| Formula | Symmetry | Case | Functional | Remark | Result |
|---|---|---|---|---|---|
| amorphous AuAl | - | melt-quenched | LDA on PBEsol geometries | a learned potential made the glass | Fermi-level density of states 0.29 states/(eV atom); energy above the P21/m crystal 0.118 eV/atom |
| amorphous InGaZnO4 | - | O atom (bonded to 2 In and 2 Zn at 1.96 to 2.25 Å), defect-free, quenched sample 8 | HSE06 on r2SCAN geometries | such values missed their lab check; a learned potential made the glass | nuclear quadrupole coupling constant C_Q of ¹⁷O 1.39 MHz |
| amorphous oxide with a metal composition of In:Ga:Zn = 1:3:6 | - | O vacancy (charge +1; the missing O was bonded to 3 In and 1 Zn; nearest metals In at 2.3 Å, Zn at 2.5 Å, In at 2.5 Å, In at 2.6 Å and In at 3.0 Å) | HSE06 | not checked against measurements; a learned potential made the glass; it may ionize in a larger cell | energy relative to the average of the two neighboring charge states (positive if this form is never stable) 0.30 eV |
| the gas-phase dissociative ionization e⁻ + GaMe2(NHtBu) → GaMe2⁺ + NHtBu + 2 e⁻ | - | - | PBE0-D3(BJ)//ωB97X-D3(BJ) | not checked against measurements | E_th (thermochemical, 0 K) 9.46 eV |
| vapor-phase Sb(SiH3)3 splitting into neutral Sb(SiH3)2 and SiH3 fragments | - | - | B2GP-PLYP-D3(BJ)//ωB97X-D3(BJ) | not checked against measurements | bond dissociation energy at 0 K 2.55 eV |
| Zn(OH)⁻ formation by gas-phase elimination of atomic Cl from ZnCl(OH)⁻ | - | - | ωB97M-V//ωB97X-D3(BJ) | not checked against measurements | 0 K dissociation energy 3.61 eV |
| [Pb(C3H4N2)(OH)(H2O)2]⁺ dissolved in water | - | seesaw, singlet, ligand bound by 1 ring N, protonated at ring N; ligand, in any protonation state: imidazole | ωB97M-V/SMD//B3LYP-D4 with no outer waters | - | intrinsic atomic orbital partial charge on lead 1.22 e; intrinsic atomic orbital charge on the imidazole ligand 0.23 e; partial charge on the hydroxide ligand from intrinsic atomic orbital analysis -0.66 e; mean IAO fragment charge per aquo ligand 0.10 e; IAO charge on the most positive H 0.423 e |
| a-InGaO (In:Ga = 3:1) | - | In atom (bonded to 6 O at 2.11 to 2.32 Å), sample 3, generated by quenching, no defect introduced | r2SCAN with semicore states | such values missed their lab check, which had only other elements; a learned potential made the glass | C_Q (e²qQ/h) of ¹¹⁵In 205 MHz |
| amorphous SiO2 with 4.1 OH per nm² | - | etch step (*O)SiF3 + H2S(g) → *OH + SiF3(SH)(g) (H2S breaking the last Si-O back bond; once the site has reacted with 2 HF), at the Si that starts bonded to F at 1.56, F at 1.57, F at 1.57 and O at 1.60 Å, whose 1.60 Å bond breaks, 1.45 nm² cell | transition-state theory on r2SCAN+rVV10 | this method missed its lab check on barriers; one patch of a glass that a learned potential made; one site of one small amorphous model; the surface is metastable, as it has a lower form | log₁₀ of the barrier-crossing rate (s⁻¹ per free site) from the gas phase at 25 °C and 1 Torr -16.5; log₁₀ of the barrier-crossing rate (s⁻¹ per free site) from the gas phase at 250 °C and 1 Torr -8.7; log₁₀ of the barrier-crossing rate (s⁻¹ per free site) from the gas phase at 600 °C and 1 Torr -4.3; log10 of the rate constant in s⁻¹ for reaction from the adsorbed state at 25 °C -13.1; log10 of the rate constant in s⁻¹ for reaction from the adsorbed state at 250 °C -2.6; log10 of the rate constant in s⁻¹ for reaction from the adsorbed state at 600 °C 2.9 |
| W | Im-3m | under (112)[-1-11] shear, all other stress components relaxed | r2SCAN | - | shear-induced dilatation at 19.2% shear strain 1.3 %; shear-induced dilatation at 21% shear strain 1.4 % |
| elementary step MoO2Cl2* → MoOCl2* + O* on Si-covered Mo(110) with 10.7 preadsorbed Si atoms per nm² | - | A = 1.12 nm² | RPBE//rev-vdW-DF2 | the barrier may be too high, as the path starts above the reactants' lowest state; the saddle has no imaginary mode on a rigid slab; the surface itself rearranges | transition-state energy referenced to the vapor-phase reactant -0.28 eV; ΔE_a,app (covered − clean), with gas-phase reference states 2.53 eV |
| gas-phase reaction Hf(NHtBu)(NMe2)3 → Hf(NH2)(NMe2)3 + Me2C=CH2 | - | - | transition-state theory on CCSD(T)//PBE0-D3(BJ) | not checked against measurements | log10 of the high-pressure-limit rate constant in s⁻¹ at 200 °C -19.4; log10 of the high-pressure-limit rate constant in s⁻¹ at 300 °C -13.7; log10 of the high-pressure-limit rate constant in s⁻¹ at 400 °C -9.7 |
| SiF4* → SiF3* + F* on Co/Si-terminated CoSi(100) | - | - | rev-vdW-DF2 | DFT didn't follow the whole path | breaking F-Si bond distance at the TS 2.25 Å; magnitude of the TS imaginary frequency with the slab atoms held fixed 155 cm-1; total net Bader charge of the adsorbed species in the TS geometry -0.68 e; ΔE_ZPE‡ for the forward reaction -0.06 eV |
| amorphous Al2O3 with 7.2 OH per nm² | - | full inhibitor layer of ethanol (bound by EtOH + OH* → C2H5O* + H2O), 1.11 nm² cell, 5.4 molecules per nm² | ωB97M-V//r2SCAN+rVV10 | r2SCAN+rVV10 missed its lab check on layers' densities and losses; one patch of a glass that a learned potential made; the slab has a lower form | average reaction energy per molecule -0.12 eV; re-adsorption reaction energy of the least strongly bound molecule -0.01 eV |
| gas-phase reaction PbH4 → PbH3 + H | - | - | ωB97M-V//PBE0-D3(BJ) | - | bond strength as the dissociation enthalpy at T = 298 K 280.5 kJ mol⁻¹; reaction Gibbs energy, Δ_rG, at T = 298 K and p = 1 bar 243 kJ mol⁻¹; reaction Gibbs energy, Δ_rG, at T = 500 K and p = 1 bar 217 kJ mol⁻¹; reaction Gibbs energy, Δ_rG, at T = 700 K and p = 1 bar 190 kJ mol⁻¹ |
| C1 W1 | P-6m2 | Ag-for-W substitution | PBEsol on r2SCAN geometries | not checked against measurements | dissolution energy of Ag with elemental bulk Ag and W as reference states 5.68 eV |
| Zr(NMe2)4 adsorbed on Si(100)-(2×1), with one OH and one H on each dimer, and every OH on the same side of the row | - | coverage 0.85 per nm², reacted: ZrC8H25N4 (with H from the surface, on O) | ωB97M-V//r2SCAN+rVV10 | not checked against measurements; other products may be lower | reaction energy for chemisorption from the gas, with reaction at the surface (negative = exothermic) -2.87 eV |
| amorphous phase of Si2N2O | - | reaction Si-N + HF → Si-F + H-N of one molecule with one Si-N bond, at one 1.73 Å bond picked for a low transition state, with the attacked Si bonded to 3 O and 1 N, and the leaving N to 3 Si at angles of 116° and 123° to the bond, at the transition state | r2SCAN+rVV10 | a learned potential made the glass; other bonds change too; the highest of 2 saddles; the attacked bond doesn't fully break | q_Bader(attacked Si) 3.22 e; net Bader charge on the departing N -2.21 e; net Bader charge on the reacting molecule's F -0.80 e; Bader charge q(H) of the transferred atom 0.62 e |
| amorphous oxide with a metal composition of In:Ga:Zn = 5:1:6 | - | Zn atom (bonded to 5 O; to 4 O without the defect; 3.80 Å from the defect) at an O vacancy holding one H (charge -1; as H on metal; the missing O was bonded to 2 In and 2 Zn; nearest metals In at 1.6 Å, In at 1.9 Å, In at 2.5 Å, Zn at 2.5 Å and Zn at 2.8 Å) | HSE06 on r2SCAN geometries | such values missed their lab check; a learned potential made the glass; it may ionize in a larger cell; metals trap two of the electrons, and in HSE06 such forms are almost never as stable as charge +1; includes a lasting rearrangement of the glass | zinc-67 quadrupolar coupling C_Q -23.0 MHz |
| clean (111) facet of Cu | - | reaction triazole → C2H3N3* (with its ring open; triazole = 1,2,4-triazole), supercell area of 0.88 nm² | RPBE//r2SCAN+rVV10 | not checked against measurements | annealed-surface reaction energy, separated reactants to adsorbed products 0.32 eV |
| dissociation of adsorbed SiCl3N(CH3)2 into adsorbed SiCl2N(CH3)2 and an adsorbed Cl atom on Si-terminated PtSi(011) (axes b < a < c) | - | - | harmonic transition-state theory on RPBE//rev-vdW-DF2 | - | lg(k_rev/s⁻¹) at 300 °C, site-normalised, unit coverages -6.9; log10 of the fraction of gas-phase collisions with the surface that lead to reaction at 300 °C -16.6 |
| an O vacancy near the interface of SiO2 on Si(001) | - | 3.1 Å into the amorphous SiO2 from interface 2, at a site bonded to 2 Si, Fermi level at the VBM of Si, against O2 molecules | r2SCAN | one site in one model; the defect moves or rebonds away from this site; not checked against measurements | E_form(q = -1) 8.09 eV |
| Hf1 Si1 W1 | Pnma | r²SCAN geometry, b < a < c setting | PBEsol + Boltzmann transport with a constant mean free path | not checked against measurements | three-axis-averaged transverse orbital Δρ/ρ(0) at Bℓ = 100 T nm (ℓ the mean free path) 3.2 %; three-axis-averaged transverse orbital Δρ/ρ(0) at Bℓ = 1000 T nm (ℓ the mean free path) 76 %; ordinary (orbital) longitudinal magnetoresistance averaged over three axes at a field–mean-free-path product of 100 T nm 1.5 %; ordinary (orbital) longitudinal magnetoresistance averaged over three axes at a field–mean-free-path product of 1000 T nm 28 % |
| hexagonal SiC (4H, P6₃mc) with 3.0×10²¹ As atoms/cm³ occupying 6.25% of the Si positions | - | ordered array of neutral impurities on quasi-cubic (k) sites, 4 nearest-neighbor C, pure host's r2SCAN lattice, local symmetry 3m, spin-orbit coupling neglected | TASK on r2SCAN geometries | not checked against measurements; another form is close in energy, and other methods may prefer it | E_F − E_C (undoped host with the same number of electrons in jellium) 0.613 eV |